Calculations on rhombohedral Hf<sub>6</sub>NO (R-3, No. 148) with PBEsol yield an energy of formation of -1.22 eV per atom. Calculations on trigonal Al<sub>8</sub>N<sub>3</sub>As<sub>4</sub>Sb (P3m1, No. 156) with TM (remark: doubtful: it includes the strain energy of another functional's geometry) yield an energy of formation of -0.30 eV per atom. Calculations on tetragonal Sn<sub>2</sub>CuPt<sub>2</sub>MnTi<sub>2</sub> (P-4m2, No. 115) with MACE-MPA-0 (machine-learned potential) yield an energy of formation of -0.42 eV per atom. Calculations on trigonal TaSrAsO<sub>6</sub> (P312, No. 149) with RPA@r2SCAN yield an energy of formation of -2.57 eV per atom.